Calculations on aqueous-phase [TiO(C2H3O2)(OH)2(H2O)2]− (octahedral, singlet, ligand bound by 1 carboxyl O; ligand, in any protonation state: acetate) with B3LYP-D4/C-PCM with 12 explicit outer waters yield a Ti–O(ligand carboxyl) bond distance (mean) of 2.098 Å, a mean Ti=O distance of 1.677 Å, a mean titanium–oxygen distance for coordinated OH⁻ of 1.917 Å, a mean Ti–O(aqua) distance of 2.396 Å, a number of hydrogen bonds donated to outer-sphere water molecules of 5 and a nHB accepted from outer-shell waters of 9.